Computed values

At the r²SCAN+rVV10 level, a free-standing (111) film of 5 cation layers cut from cubic (fluorite, Fm-3m) CeO2 (with 5 HF taken up on each face per 51 Å² cell) (remark: not checked against measurements; some molecules are loosely bound and turn easily; sensitive to the arrangement of H; the k-mesh can miss a band edge) shows an electron affinity E<sub>vac</sub> − E<sub>C</sub> (bulk E<sub>C</sub>, avg. of both faces) of 5.86 eV. According to r²SCAN+rVV10, the etch reaction SnF4(s) + 3 NH3(g) → SnF(NH2)3(g) + 3 HF(g) of bulk SnF4 (I4/mmm) has an overall reaction energy, normalized per atom removed of 3.61 eV. At the r²SCAN on HSE06 geometries level, Ga on the Al site neighboring Mg on the Al site in 2H-aluminium nitride (charge 0, spin 1/2, about Cs symmetry, nucleus: N with 3 Al at 1.84 to 1.88 Å and 1 Mg at 1.99 Å, 3.31 Å from the atom with the most spin, mean of 2 alike) (remark: in a test radical the isotropic part was over 25% off the all-electron value) shows an a<sub>iso</sub>(¹⁴N) of 2.69 MHz and a ¹⁴N anisotropic hyperfine constant b (A∥ = a + 2b) of 2.69 MHz. At the LC-ωPBE-D3(BJ)/SMD//B3LYP-D4 with no outer waters level, the aqueous conversion of [Sn(CH2N5)(CH3N5)(OH)] (distorted trigonal pyramidal, singlet, ligand bound by 2 ring N, protonated at ring N) to [Sn(CH2N5)2(H2O)2] (seesaw, singlet, ligand bound by 2 ring N) (balanced by liquid water; ligand, in any protonation state: 5-aminotetrazolate) (remark: not checked against measurements) shows a standard Gibbs energy change (ΔG°, 25 °C) of 29.7 kJ mol⁻¹. At the HISS level, Co on Al's site in rhombohedral LaAlO3 (R-3c) (net spin 2 μB at charge 0 and 3 μB at charge -1, in a metastable form at charge 0) (remark: a lower electronic state was found; such values missed their lab check) shows a Franck–Condon relaxation energy in charge state 0 after a vertical transition from charge state -1 of 1.31 eV, a S<sub>HR</sub> in charge state 0, from the geometry of charge state -1 of 22, an effective phonon energy ħΩ in charge state 0, along the 0/-1 configuration coordinate of 54 meV, a Franck–Condon relaxation energy in charge state -1 after a vertical transition from charge state 0 of 1.38 eV, a S<sub>HR</sub> in charge state -1, from the geometry of charge state 0 of 24 and an effective phonon energy ħΩ in charge state -1, along the 0/-1 configuration coordinate of 54 meV. At the G0W0@ωB97X-D3(BJ)//ωB97X-D3(BJ) level, gaseous SeO2F (name: fluorodioxoselenium) (remark: not checked against measurements) shows a BE of occupied level 19 (levels counted from the highest, degeneracies grouped) of 31.6 eV, a BE of occupied level 20 (levels counted from the highest, degeneracies grouped) of 32.8 eV, a BE of occupied level 21 (levels counted from the highest, degeneracies grouped) of 33.5 eV and a BE of occupied level 22 (levels counted from the highest, degeneracies grouped) of 38.3 eV. At the r²SCAN level, Ni_i at the P-terminated core of the 90° Shockley partial in cubic gallium monophosphide (GaP) (F-43m) (Burgers vector 1/6⟨112⟩, line along ⟨110⟩, glide plane (111), core structure: glide set, with the double-period reconstruction, one defect per 15.4 Å of line) shows a shortest interatomic distance from Ni in the bulk crystal (charge state 0) of 2.26 Å, a Löwdin atomic charge on Ni in the bulk (q = 0) of 0.52 e and a bulk defect relaxation volume (q = 0) of 6.0 Å³. According to DD-PBE0, the F dopant at the O site of amorphous In-Zn-O with cation ratio In:Zn = 1:2 (at an O site with original Zn–O bond lengths of 1.88, 1.92, 1.94 and 2.12 Å) (remark: a learned potential made the glass; not checked against measurements; one site in one model) has a Fermi level, counted upwards from the conduction band minimum, at which the ion takes two electrons and parts into a neutral O vacancy and a distant ion (charge +1) of 0.40 eV. According to LAK ΔSCF on r²SCAN geometries, an O atom (neighbours Zn at 1.95 Å (which has 4 O), Zn at 1.99 Å (4 O), Zn at 2.01 Å (4 O), Zn at 2.11 Å (4 O)) in non-crystalline In–Ga–Zn oxide with [In]:[Ga]:[Zn] = 1:3:6 (quenched structure 6, no defects) (remark: not checked against measurements; a learned potential made the glass) has an oxygen 1s core-level binding energy minus its mean value in the film without defects of -0.11 eV. According to r²SCAN, an additional N atom in a-Ta<sub>4</sub>N (one cell, maximum saddle on the easiest long-range path, surrounding Ta at 1.98, 1.99, 2.04, 2.08 Å, zero-point energy excluded) (remark: not checked against measurements; exchange with the host's own atoms wasn't searched, and may be easier; for H in metallic glasses such barriers are mostly above the measured ones; a learned potential made the glass) has an overall activation barrier per atom for permeation from N<sub>2</sub> in the gas phase of -0.33 eV and an activation energy for diffusion of 2.44 eV. According to TASK, the Ge_Ga defect near the interface of Si<sub>3</sub>N<sub>4</sub> with the polar faces of GaN (Ga-face GaN(0001)/Si<sub>3</sub>N<sub>4</sub>, interface no. 1, 3.2 Å on the GaN side) (remark: one site in one model; shallow levels aren't counted) has a charge state with minimum formation energy at the GaN VBM of 1 e and a stable charge state at the CBM of GaN of -1 e. According to HSE06 on r²SCAN geometries, Ca interstitial in a-Zr<sub>2</sub>Al<sub>2</sub>O<sub>7</sub> (charge +2, Fermi level at the gap centre, ⟨lowest-energy site⟩ averaged over the simulation cells) (remark: not checked against measurements; a learned potential made the glass) has a dissolution energy with respect to a free Ca atom of -5.95 eV. At the r²SCAN+rVV10 level, polar orthorhombic (Pca21) ZrO2 with Ce on 6.25% of the cation sites ((001) film at +3% biaxial strain, one quasi-random Zr30Ce2O64 cell, uniform polarization reversal with the polar and spacer layers swapping roles) shows a mean distance moved by the anions relative to the cations of 0.466 Å and an effective charge per anion over the polarization reversal path of -1.81 e. At the RPBE//r²SCAN+rVV10 level, the reaction Al* + 3 F* + 2 HCOOH(g) → Al vacancy + AlF(HCOO)2(g) + 2 HF(g) at a top Al atom (originally bonded to 5 F) on (11-20) face of alpha-AlF<sub>3</sub> (1.39 nm² surface cell) (remark: r2SCAN+rVV10 missed its lab check on which materials etch) shows an overall reaction energy, normalized per atom removed of 2.34 eV. At the r²SCAN+rVV10 level, a freestanding (101)-oriented tetragonal ZrO<sub>2</sub> (P42/nmc) thin film with a thickness of 6 cation layers (indices based on a 3.6 × 3.6 × 5.2 Å cell, adsorbate-free, 1 Ce on the Zr sublattice per 45 Å² cell, dopants in the innermost layers) (remark: not checked against measurements) shows an energy of solution per Ce ion, fluorite CeO<sub>2</sub> taken up, monoclinic ZrO<sub>2</sub> given off of 0.364 eV per Ce and an absolute value of the change in the vacuum potential jump on dopant incorporation of 0.01 eV. According to PBEsol on r²SCAN geometries, one impact of a neutral 25 eV Xe atom on pristine Si(100) in the p(2×2) asymmetric-dimer structure (normal incidence, impact parameter 1.79 Å to a topmost Si and 0.84 Å to a second Si 1.4 Å below the top, T = 0 K, at maximum force on the projectile) (remark: not checked against measurements; one trajectory, not a mean) has an E<sub>pot</sub> relative to the resting slab plus the isolated projectile of 5.47 eV.